{"compound": "tetragonal YPO4", "method": "r2SCAN+rVV10", "net magnetic moment μ [μB per atom]": 0.00}
{"compound": "CaBeGe", "space_group": "P-6m2, no. 187", "method": "r2SCAN", "average volume per atom [Å³/atom]": 19.5}
{"compound": "MgTi2N3", "space_group": "P-3m1, no. 164", "method": "r2SCAN", "rigidity modulus [GPa]": 184, "Young's modulus (Y) [GPa]": 440}
{"compound": "Sc2TcH6", "space_group": "Fm-3m, no. 225", "method": "r2SCAN", "ρ [g/cm^3]": 4.25, "cohesive energy Ec [eV/atom]": 3.71, "electronic density of states at the Fermi level N(EF) [per eV per atom]": 0.32}
{"compound": "ZnSiCO", "space_group": "R3m, no. 160", "method": "r2SCAN", "net magnetic moment μ [μB per atom]": 0.00}
{"compound": "CaNiCo2O6", "space_group": "C2/m, no. 12", "method": "r2SCAN+rVV10", "compression modulus [GPa]": 135}
{"compound": "NaMnInF6", "space_group": "P42nm, no. 102", "method": "r2SCAN+U", "remark": "the magnetic order is undecided", "largest site-resolved magnetic moment [μB]": 4.27, "net magnetization [T]": 0.00, "energetic preference for ferromagnetism over the lowest-lying alternative ordering [meV per magnetic atom]": 0.0}
{"compound": "Cs2Zn2(SO4)3", "space_group": "P213, no. 198", "method": "HSE06", "calculated Eg (direct) [eV]": 6.39, "calculated band gap including spin-orbit coupling [eV]": 6.37, "ρ [g/cm^3]": 4.25, "energy relative to competing phases [meV per atom]": 47}
{"compound": "CuMoO4", "space_group": "P21/c, no. 14", "system": "temperature: 150", "method": "Boltzmann equation in r2SCAN+U", "remark": "without scattering by spins", "orientation-averaged phonon thermal conductivity at T = 150 K from r²SCAN+U Boltzmann transport calculations [W m⁻¹ K⁻¹]": 1.70, "lattice thermal conductivity along the least conductive direction at 150 K (BTE, r2SCAN+U) [W m⁻¹ K⁻¹]": 1.00, "r2SCAN+U Boltzmann-transport phonon thermal conductivity anisotropy factor (highest/lowest direction) at T = 150 K": 3.04}
{"compound": "RbGaP2", "space_group": "P21, no. 4", "method": "r2SCAN", "formation energy per atom [eV/atom]": -0.55}
{"compound": "GeSi8As7", "space_group": "P2/m, no. 10", "method": "r2SCAN0", "net magnetic moment μ [μB per atom]": 0.00}
{"compound": "Os2Si", "space_group": "Pnma, no. 62", "method": "r2SCAN", "formation energy per atom [eV/atom]": -0.10}
{"compound": "IrTaO4", "space_group": "P-421m, no. 113", "method": "r2SCAN", "rigidity modulus [GPa]": 91, "Young's modulus (Y) [GPa]": 245}
{"compound": "TiV2O3", "space_group": "P-3m1, no. 164", "method": "HSE06", "calculated Eg (direct) [eV]": 1.55}
{"compound": "KAcS2", "space_group": "P63/mmc", "system": "(0001) surface", "method": "r2SCAN+rVV10", "E_vac − E_VBM [eV]": 3.02}
{"compound": "HfGeS3", "space_group": "R3c, no. 161", "method": "G0W0@r2SCAN (with r2SCAN's spin-orbit coupling added)", "calculated lowest direct energy gap at the G0W0 level including spin–orbit interaction [eV]": 1.60, "calculated difference between the direct and fundamental band gaps (G0W0+SOC) [eV]": 0.02}
{"compound": "MgHf3S6", "space_group": "C2/m, no. 12", "method": "r2SCAN+rVV10", "ρ [g/cm^3]": 6.15, "energy relative to competing phases [meV per atom]": 27, "cohesive energy Ec [eV/atom]": 5.79, "electronic density of states at the Fermi level N(EF) [per eV per atom]": 0.33}
{"compound": "RaTiSe3", "space_group": "P21", "system": "no spin", "method": "r2SCAN+rVV10", "rigidity modulus [GPa]": 14, "Young's modulus (Y) [GPa]": 37.8}
{"compound": "Zn3SbTe2", "space_group": "P3m1", "system": "start: r²SCAN", "method": "G0W0@r2SCAN", "G0W0 quasiparticle lifetime of holes 2 eV below the Fermi level [fs]": 3.0, "G0W0 hole inelastic mean free path at 2 eV [nm]": 1.4, "G0W0 electron inelastic scattering length at 5 eV [nm]": 2.1}
{"compound": "Li3LaBi2Te2O12", "space_group": "I41/acd, no. 142", "method": "r2SCAN", "ρ [g/cm^3]": 6.74, "energy relative to competing phases [meV per atom]": -1, "cohesive energy Ec [eV/atom]": 4.46}
{"compound": "Ba3Sb(40-1) surface", "space_group": "C2/m, no. 12", "method": "r2SCAN+rVV10", "remark": "perhaps lowered by a distortion", "E_surf [J/m2]": 0.46}
{"compound": "BeSiSb2", "space_group": "I-42d", "system": "carriers: holes", "method": "PBEsol, with the gap widened to HSE06's", "electronic dielectric constant with a scissor shift to the HSE06 band gap": 12.1, "static dielectric constant ε0 with a scissor correction to the HSE06 gap": 12.5}
{"compound": "Ca2Sn3O8", "space_group": "C2/m, no. 12", "method": "r2SCAN", "ρ [g/cm^3]": 5.74, "energy relative to competing phases [meV per atom]": 74, "cohesive energy Ec [eV/atom]": 5.10}
{"compound": "MgZn2O3", "space_group": "P63mc, no. 186", "method": "r2SCAN", "formation energy per atom [eV/atom]": -2.05}
{"compound": "Cu3Co2RhO6", "space_group": "C2/m", "method": "r2SCAN+U", "net magnetic moment μ [μB per atom]": 0.00}
{"compound": "Ta2MnB2(221) surface", "space_group": "P4/mbm, no. 127", "method": "r2SCAN", "E_surf [J/m2]": 3.37}
{"compound": "Sr3WO6", "space_group": "P43, no. 78", "method": "r2SCAN+U", "calculated Eg (direct) [eV]": 3.57}
{"compound": "CoNi", "space_group": "I41/amd, no. 141", "method": "r2SCAN", "rigidity modulus [GPa]": 112, "Young's modulus (Y) [GPa]": 287, "experiment": "CoNi (fcc, Fm-3m): shear modulus = 69.6 GPa, Young's modulus = 183.4 GPa (tensile test)"}
{"compound": "Rb3Ca2VMo2O12", "space_group": "C2/c, no. 15", "method": "r2SCAN", "calculated Eg (direct) [eV]": 3.79}
{"compound": "WP", "space_group": "I41md", "system": "(118) surface", "method": "r2SCAN", "E_surf [J/m2]": 2.04}
{"compound": "VMoO5", "space_group": "P4/n", "method": "r2SCAN+U+rVV10", "net magnetic moment μ [μB per atom]": 0.00}
{"compound": "Tb4Ti3O12", "space_group": "P-1, no. 2", "method": "r2SCAN", "formation energy per atom [eV/atom]": -3.66}